Calculated properties

crystal  system  method  remark  result
α-cristobalite SiO2(101) with 4.9 single silanols per nm²  reaction O-Si(SiCl3)Cl2* + glycol → O-Si(SiCl3)Cl(OCH2CH2OH)* + HCl (co-reactant's ligand exchange; following O-H* + Si2Cl6 → O-Si(SiCl3)Cl2* + HCl; the grafted Si is bonded to one O of the surface; SiCl3 = trichlorosilyl), 1.63 nm² cell  r2SCAN+rVV10  this method missed its lab check on barriers; a higher saddle may lie on the way  forward barrier from the adsorbed state 0.61 eV; transition state energy E_TS referenced to the non-interacting reactants -0.49 eV; E_a,rev (from adsorbed products) 0.44 eV; overall E_a (max. rise from any state to a later state, incl. desorption) 0.68 eV
NH2/NH-terminated β-Si3N4(0001) (6.0 and 6.0 nm⁻², respectively)  reaction N-H* + YCp3 → N-Y(C5H5)2* + CpH (first ligand exchange), 1.50 nm² cell  HSE06-D3(BJ)//r2SCAN+rVV10  r2SCAN+rVV10 missed its lab check on barriers  forward barrier from the adsorbed state 1.79 eV; transition state energy E_TS referenced to the non-interacting reactants 0.64 eV; E_a,rev (from adsorbed products) 0.78 eV; overall E_a (max. rise from any state to a later state, incl. desorption) 1.79 eV
Ge(100)-(2×1) surface with every surface dimer terminated by one I per atom  etch step (*Ge)2(*GeI)GeI + I(g) → (*Ge)2GeI2 + *GeI• (I• breaking the Ge-Ge dimer bond), 1.28 nm² cell  HSE06-D3(BJ)//r2SCAN+rVV10  this method missed its lab check on barriers; a barrierless path may exist; its electronic state is in doubt; semilocal DFT tends to lower or remove radicals' barriers  activation energy E_a, referenced to the adsorbed state 0.90 eV; overall barrier (largest rise from any state to a later one) 0.90 eV
Si(111), with one Br on each top Si atom  etch step (*Si)3SiBr + H2O(g) + H2O(g) → (*Si)3Si(OH) + HBr(g) + H2O(g) (H2O replacing Br, with a second H2O as the proton's relay), 1.15 nm² cell  HSE06-D3(BJ)//r2SCAN+rVV10 with a ωB97M-V cluster correction  r2SCAN+rVV10 missed its lab check on barriers  forward barrier from the adsorbed state 1.67 eV; transition state energy E_TS referenced to the free reactants 1.21 eV; reverse barrier height measured from the adsorbed product state 1.67 eV